Calculated properties

[r2SCAN] a-InGaZnO₄ (low density, 5.24 g/cc), O atom (of a hydroxyl; neighbours In at 2.20 Å (which has 6 O), In at 2.22 Å (6 O), In at 2.22 Å (6 O); H at 0.982 Å; 0.98 Å from the defect) at interstitial H (charge +1; as a hydroxyl; nearest metals Zn at 2.4 Å, Zn at 2.4 Å, In at 2.7 Å, In at 2.7 Å and In at 2.7 Å) (remark: such values missed their lab check; a learned potential made the glass): ¹⁷O NMR quadrupolar coupling parameter C_Q = -5.74 MHz, EFG asymmetry parameter η = 0.41
[scalar-relativistic r2SCAN] isolated neutral Ar–Ti diatomic system, lowest electronic state found, head-on collision, vs. center-of-mass energy (remark: not checked against measurements): distance of closest approach at 1000 eV = 0.4737 Å, distance of closest approach at 3000 eV = 0.3104 Å
[HSE06 on r2SCAN geometries] ZnO (zinc oxide) in No. 186, inversion boundary (IDB* model) with (101̄0) boundary plane, normal strain of −3% across the plane (negative = compressive), σ⊥ held at the resulting value and its work included, one per 30 Å in a periodic cell (remark: not checked against measurements): computed energy gap Eg of the pristine crystal (no fault) = 2.558 eV
[LC-ωPBE-D3(BJ)/SMD//B3LYP-D4] Si–H bond scission by OH⁻(aq) in the Si(OSiH₃)(SiH₃)₂–H cluster representing the native oxide of Si, associative attack at 1 molar etchant, with 3 more water molecules included explicitly (remark: this method missed its lab check; the change with temperature is unreliable; rough, as its top isn't a saddle): common logarithm of the transition-state theory (TST) rate per bond per second in 1 molar etchant at 80 °C = 4.7
[transition-state theory on rev-vdW-DF2//r2SCAN+rVV10] OH-terminated amorphous TiO₂ (4.1 groups/nm²) bearing O-Ru(PhEt)(Et-chd·H)* formed from Ru(PhEt)(Et-chd) and O-H*, reaction Ru(PhEt)(Et-chd·H)* + H2 → RuH(PhEt)* + Et-chd·H2, 1.46 nm² periodic slab, gas held at 10 Pa (remark: not checked against measurements; a higher saddle may lie on the way; a lower path may exist; one patch of a glass that a learned potential made; the precursor's own reaction is doubtful; the saddle may be that of another motion; with estimated vibrations): lg(k/s⁻¹) for the reaction starting from the adsorbed state, 250 °C = -1.7
[r2SCAN] Ru (ruthenium) in No. 194, freestanding [0001]-oriented nanowire, 0.8 nm in diameter,, periodic cell of 16 atoms, current parallel to the wire, at 300 K (remark: not checked against measurements; magnetic here, unlike the bulk, perhaps spuriously): G_ball = 3.38 G₀, area-normalized ballistic conductance = 0.514 ×10¹⁵ S/m², conductance per unit cross section relative to bulk in the ballistic limit = 0.306, σ/σ_bulk (same constant τ) = 0.117, relative contribution of the higher-conductance spin channel to the ballistic conductance = 50 %
[harmonic transition-state theory on rev-vdW-DF2] the reaction CH3NHCH2* → CH3NHCH* + H* on Mo(110) (remark: this method missed its lab check on barriers): log10 kf(200 °C) in s⁻¹ = 8.7, log10 kf(300 °C) in s⁻¹ = 9.5, log10 kf(400 °C) in s⁻¹ = 10.0, log₁₀(k_−1/s⁻¹), reverse step, per site with θ = 1 for each reacting adsorbate, T = 300 °C = 5.2
[HSE06] an N dangling bond (backed by two Ga and one Al) with added H near the interface of SiO2 on the polar faces of Al0.25Ga0.75N, 1.1 Å into the Al0.25Ga0.75N from interface 2, the N face, (000-1), of Al0.25Ga0.75N against SiO2 (remark: one site in one model; a lower structure may be missing; not checked against measurements): energy required to remove the H atom to a free neutral atom at fixed defect charge 0 = 4.96 eV, binding energy (BE) relative to gas-phase atomic H (EF − E_VBM = 0 in Al₀.₂₅Ga₀.₇₅N, positive means bound) = 4.96 eV, energy released on binding a free H atom with the Fermi level in the middle of the Al₀.₂₅Ga₀.₇₅N band gap = 4.85 eV, E_bind(H) (isolated-atom reference, exothermic positive, EF = E_CBM of Al₀.₂₅Ga₀.₇₅N) = 2.99 eV
[ωB97M-V/SMD//B3LYP-D4 with no outer waters] [Mn(C₂H₆O₇P₂)(H₂O)₄] in water, octahedral, sextet, ligand bound by 2 phosphoryl O, protonated at alcohol O and phosphoryl O ×2; ligand, in any protonation state: 1-hydroxyethane-1,1-diphosphonate: net atomic charge of manganese from intrinsic atomic orbitals = 1.45 e, intrinsic atomic orbital charge on the 1-hydroxyethane-1,1-diphosphonate ligand = -1.62 e, mean net charge per inner-sphere water molecule in the intrinsic atomic orbital basis = 0.04 e, maximum hydrogen IAO charge = 0.434 e, Mn spin population = 4.80
[HSE06] m-zirconium dioxide, aluminum substituting for zirconium (Al_Zr), ground-state structure at each charge state q (remark: not checked against measurements): variation in defect formation energy with Fermi level at the top of the valence band, charge state -1, isotropic volume change of -1.5% = -83 meV, variation in defect formation energy with Fermi level at the top of the valence band, charge state -1, isotropic volume change of +1.5% = 97 meV, strain-induced shift in formation energy under -2% in-plane biaxial strain on (001), q = -1, EF = E_VBM = -269 meV, strain-induced shift in formation energy under +2% in-plane biaxial strain on (001), q = -1, EF = E_VBM = 236 meV, ΔE^f (q = -1, EF = Ev, σ ∥ [100], ε = -1%) = 3 meV, ΔE^f (q = -1, EF = Ev, σ ∥ [100], ε = +1%) = 3 meV
[LC-ωPBE-D3(BJ)/SMD//B3LYP-D4] aqueous cleavage of the Si-O bond of Si(OH)3-OAl(OH)3⁻ (a cluster model of a silicate of Al) by HF2⁻, associative attack at 1 molar etchant, with 3 more water molecules included explicitly (remark: this method missed its lab check; continuum solvation is poor at so high a charge; the metal has fewer neighbors than in many solids, so may react far more easily than its film; the metal may hold too few waters; forms with a further bridge, which can be much lower, were left out): Gibbs free energy barrier at 25 °C (largest rise from the reactants or any preceding minimum) = 61.3 kJ mol⁻¹, common logarithm of the transition-state theory (TST) rate per bond per second in 1 molar etchant at 25 °C = 2.1
[r2SCAN-D4//ωB97X-D3(BJ)] gas-phase dissociation GaMe2(AsH3) → GaMe2 + AsH3 (remark: not checked against measurements): 0 K bond dissociation energy = 0.28 eV
[PBEsol on rescaled r2SCAN geometries] Au (gold) in No. 225, freestanding [111]-oriented nanowire, 0.47 nm in diameter,, 7 atoms per period: electronic density of states at the Fermi energy, N(EF) = 1.00 states/(eV atom)
[r2SCAN] an O vacancy near the interface of amorphous HfO2 on amorphous InGaZnO4, 5.7 Å into the amorphous HfO2 from interface 1, total charge +2, reaction: H in the O vacancy + H on a nearby anion → the vacancy + H2 (remark: one path at one site in one model; the reactants have a lower arrangement; the products have a lower arrangement; not checked against measurements): reaction energy, ΔE = 0.10 eV
[CCSD(T)//PBE0-D3(BJ)] gas-phase reaction Ge(NMe2)2 → GeH(NMe2) + MeN=CH2 (remark: not checked against measurements): ΔH^‡(298 K), single step = 155.5 kJ mol⁻¹
[HSE06 on r2SCAN geometries] indium zinc oxide (amorphous, 5 In per 1 Zn), In atom (bonded to 6 O; to 5 O without the defect; 2.61 Å from the defect) at interstitial H (charge -1; as a hydroxyl; nearest metals In at 2.5 Å, In at 2.6 Å, In at 2.6 Å, In at 2.7 Å and In at 3.0 Å) (remark: such values missed their lab check, which had only other elements; a learned potential made the glass; it may ionize in a larger cell; metals trap two of the electrons, and in HSE06 such forms are almost never as stable as charge +1; includes a lasting rearrangement of the glass): ¹¹⁵In quadrupolar coupling constant C_Q = 244 MHz
[transition-state theory on rev-vdW-DF2//r2SCAN+rVV10] clean Si(001)-2×1, reaction NH3(g) → NH2* + H* (dissociative adsorption) at neighbouring atoms of two dimers in one row (bare Ge and bare Ge), 2.36 nm² cell (remark: r2SCAN+rVV10 missed its lab check on barriers; a state with two lone dangling bonds may have a lower, spin-polarized form): log₁₀ of the rate of crossing the barrier from the gas, per free site, in s⁻¹, at p = 1 Torr and T = 400 °C = 1.4, log₁₀ of the rate of crossing the barrier from the gas, per free site, in s⁻¹, at p = 1 Torr and T = 600 °C = 1.6, log₁₀ of the rate of crossing the barrier from the gas, per free site, in s⁻¹, at p = 1 Torr and T = 800 °C = 1.7, log₁₀ of the rate of crossing the barrier from the gas, per free site, in s⁻¹, at p = 1 Torr and T = 1000 °C = 1.9
[rev-vdW-DF2] SiCl4 adsorbed on W(110), with half a layer of O in threefold hollows (2×1), coverage 0.88 per nm², intact (remark: not checked against measurements; at best metastable, as a reacted form is lower in r2SCAN+rVV10): adsorption energy E_ads (negative = exothermic) = -0.42 eV
[r2SCAN+rVV10] freestanding HfO₂ membrane with (110) faces and 6 cation layers, derived from the tetragonal P42/nmc polymorph, clean slab with symmetry constraints, indexed to a 3.6 × 3.6 × 5.2 Å bulk cell (remark: not checked against measurements; keeps its phase only while its symmetry is held): σ_surf along the 5.04 Å cell vector (tension-positive convention) = 4.36 N/m, transverse surface stress (90° to the 5.04 Å cell axis, tensile > 0) = 6.72 N/m, absolute off-diagonal component of the surface stress tensor, with one axis along the 5.04 Å cell edge = 0.02 N/m
[rev-vdW-DF2 on r2SCAN+rVV10 geometries] Si₃₆F₈O₆₈ model of FSG (SiOF) containing 7 atom % F, reaction Si-O + NH3 → Si-NH2 + H-O of one molecule with one Si-O bond, single typical site: bond length 1.62 Å, Si under attack with 4 O neighbors, departing O with 2 Si neighbors and a bond angle of 142° (remark: barely checked against measurements; the glass is a bond-switching model; probably about 0.2 eV too low, to judge by coupled cluster on molecules): ΔE‡ (relative to the separated gas molecule and glass) = 1.37 eV
[a collision-limit estimate on ωB97M-V//PBE0-D3(BJ)] gas-phase reaction MgCp(SH) → MgCp + SH (remark: not checked against measurements): log10 of an upper bound on the high-pressure rate constant in s⁻¹ at 200 °C = -24.2, log10 of an upper bound on the high-pressure rate constant in s⁻¹ at 300 °C = -17.2, log10 of an upper bound on the high-pressure rate constant in s⁻¹ at 400 °C = -12.2
[ωB97M-V//ωB97X-D3(BJ)] gas-phase dissociation HfCl3(OEt)⁻ → HfCl3⁻ + OEt (remark: not checked against measurements; a structure keeps a stray imaginary mode): 0 K dissociation energy = 4.62 eV
[RPBE//rev-vdW-DF2] RhF4 adsorbed on Rh(111) (remark: the same calculation in rev-vdW-DF2 missed its lab check): E_ads (negative if bound) = -2.48 eV, E_form (ref. Rh(s), HF(g), H₂(g)) = 2.18 eV
[r2SCAN+rVV10] Si(OEt)4 adsorbed on 4H-SiC(0001), with one OH on each top Si atom, not dissociated, surface concentration 0.56E14 cm-2 (remark: not checked against measurements; an idealized termination): adsorption energy E_ads (negative = exothermic) = -0.93 eV
[r2SCAN+rVV10] monoclinic (P21/c) ZrO2 with Ti on 12.5% of the cation sites, stress-free, one quasi-random Zr28Ti4O64 cell (remark: not checked against measurements): polycrystalline bulk modulus in the Hill approximation = 164 GPa, shear modulus (Voigt–Reuss–Hill average) = 89 GPa
[r2SCAN+rVV10 with HSE06 band edges] 2H-tungsten diselenide, cadmium substituting for tungsten (Cd_W): (+1/0) thermodynamic transition level above the valence band edge = 0.13 eV, (+1/0) thermodynamic transition level below the conduction band edge = 1.37 eV, (0/-1) thermodynamic transition level above the valence band edge = 0.45 eV, (0/-1) thermodynamic transition level below the conduction band edge = 1.06 eV, (-1/-2) thermodynamic transition level above the valence band edge = 1.16 eV, (-1/-2) thermodynamic transition level below the conduction band edge = 0.34 eV
[harmonic transition-state theory on optB88-vdW//rev-vdW-DF2] dissociation of adsorbed AlClI into adsorbed AlI and Cl on the Al/Co-terminated CoAl(110) surface (remark: the same calculation in rev-vdW-DF2 missed its lab check on barriers; a bond is so stretched that an adsorbate may be little more than its pieces; the barrier may be far too high, as the path may not begin at the reactant's lowest pose): log10 kf(200 °C) in s⁻¹ = 2.5, log10 kf(300 °C) in s⁻¹ = 4.2, log10 kf(400 °C) in s⁻¹ = 5.5
[ωB97M-V//ωB97X-D3(BJ)] the gas-phase dissociation Zr(vinyl)Cl3⁺ → ZrCl3⁺ + C2H3 (remark: not checked against measurements): 0 K dissociation energy = 1.86 eV
[ωB97M-V//ωB97X-D3(BJ)] the gas-phase dissociation SiEtF2⁺ → SiF2⁺ + C2H5 (remark: not checked against measurements): 0 K dissociation energy = 4.87 eV
[rev-vdW-DF2] CH₃O* → CH₃* + O* step on the Si-terminated IrSi(011) slab (axes b < a < c) (remark: this method missed its lab check): transition-state energy relative to the adsorbed reactant = 2.22 eV
[ωB97M-V/SMD//B3LYP-D4] the first transition state in the aqueous cleavage of the Si-C bond of Si(OH)3-CH2SiH3 (a cluster model of SiC or SiCO) by HF2⁻, 4 further explicit waters, etchant at 1 mol/L, associative path; at this point: Si-F forms: Si-C Wiberg bond order (bond to the leaving group) = 0.78, IAO-derived charge of the silicon center = 1.81 e, IAO-derived partial atomic charge on the C being displaced = -1.12 e, WBI(Si–F, forming) = 0.18
[r2SCAN + Landauer transport] Al on the Cu site at the (112)[11̄0] symmetric tilt grain boundary of θ-CuAl₂, solute coverage 1.21 atoms/nm² (remark: this method missed its lab check on pure metals' clean boundaries; may include another fault beside the boundary; a lower structure may exist; may not be converged): increase in resistance-area product over the clean boundary = 0.021 fΩ m², Sharvin-corrected specific resistance = 0.609 fΩ m², ⟨R⟩, average electron reflection probability = 37.7 %, area-normalised Landauer conductance, G/A = 0.6195 ×10¹⁵ S/m²